## film of ZnSe(110) [F-43m] on Lu$_{2}$O$_{3}$(110) [Ia-3]
r²SCAN+rVV10 results
work of separation per unit area: 0.741 J/m²
closest atomic contact across the interface: 1.96 Å
interfacial dipole shift: 1.71 eV

## film of TlErS$_{2}$(0001) [R-3m] on MoSe$_{2}$(0001) [P6$_{3}$/mmc]
r²SCAN+rVV10 results
work of separation per unit area: 0.203 J/m²
closest atomic contact across the interface: 3.59 Å
interfacial dipole shift: -0.0863 eV

## film of Li$_{3}$NbO$_{4}$(100) [I-43m] on SrTiO$_{3}$(100) [Pm-3m]
r²SCAN+rVV10 results
work of separation per unit area: 1.18 J/m²
closest atomic contact across the interface: 1.96 Å
interfacial dipole shift: -0.566 eV

## film of Pd$_{2}$Ge(10-10) [P-62m] on GaAs(110) [F-43m]
r²SCAN+rVV10 results
remark: this method failed a lab check: work of separation
work of separation per unit area: 1.56 J/m²

## P63/mmc GaSe(0001) on I-42d CuAlS2(101)
r²SCAN+rVV10 results
work of separation per unit area: 0.214 J/m²
closest atomic contact across the interface: 3.36 Å
interfacial dipole shift: -0.0641 eV

## film of Sm(0001) [P6$_{3}$/mmc] on PtCoO$_{2}$(0001) [R-3m], fit 3
r²SCAN+rVV10 results
work of separation per unit area: 5.94 J/m²
closest atomic contact across the interface: 2.51 Å
ΔΦ (Sm relative to PtCoO$_{2}$): -1.98 eV

## film of WN(10-10) [P-6m2] on K$_{3}$OI(100) [Pm-3m]
r²SCAN+rVV10 results
remark: this method failed a lab check: work of separation
work of separation per unit area: 0.687 J/m²

## film of HoTe(100) [Fm-3m] on CdSe(100) [F-43m]
r²SCAN+rVV10 results
remark: this method failed a lab check: work of separation
work of separation per unit area: 0.916 J/m²

## F-43m HfPdSn(110) on R-3m TlSbTe2(10-14)
r²SCAN+rVV10 results
work of separation per unit area: 1.66 J/m²
closest atomic contact across the interface: 2.58 Å
interfacial dipole shift: 0.0169 eV

## film of ErSb(100) [Fm-3m] on V$_{5}$Si$_{3}$(110) [I4/mcm]
r²SCAN+rVV10 results
work of separation per unit area: 2.28 J/m²
closest atomic contact across the interface: 2.65 Å
ΔΦ (ErSb relative to V$_{5}$Si$_{3}$): 0.0138 eV

## film of HfZrO$_{4}$(001) [P-1] [baddeleyite (001)] on HfO$_{2}$(010) [Pbca]
r²SCAN+rVV10 results
work of separation per unit area: 3.40 J/m²
closest atomic contact across the interface: 2.03 Å
interfacial dipole shift: 0.194 eV

## film of Nb(110) [Im-3m] on 4H SiC(10-10)
r²SCAN+rVV10 results
remark: this method failed a lab check: work of separation
work of separation per unit area: 3.92 J/m²

## film of YSi$_{2}$(10-11) [P6/mmm] on Ag$_{3}$Sn(100) [Pmmn]
r²SCAN+rVV10 results
work of separation per unit area: 1.48 J/m²
closest atomic contact across the interface: 2.56 Å
ΔΦ (YSi$_{2}$ relative to Ag$_{3}$Sn): -0.418 eV

## R-3m CuCrO2(1-102) on F-43m LiAlSi(100)
r²SCAN+rVV10 results
work of separation per unit area: 1.41 J/m²
closest atomic contact across the interface: 1.79 Å
interfacial dipole shift: -0.151 eV

## Im-3m K(100) on P63mc ZnO(10-10)
r²SCAN+rVV10 results
remark: this method failed a lab check: work of separation
work of separation per unit area: 0.845 J/m²

## CoAl(110) on top of LiCl(110) (rock salt structure)
r²SCAN+rVV10 results
remark: this method failed a lab check: a work of adhesion's change between two substrates
interface separation energy: 0.520 J/m²
W$_{adh}$ (upper limit 2 × metal surface energy): 0.517 J/m²
θ$_{c}$: 144 °